Calculated properties

Crystal, Symmetry, Functional, ΔE_f [eV per atom]
Ba3 Bi1 N1, Pm-3m, GGA-PBE, -0.77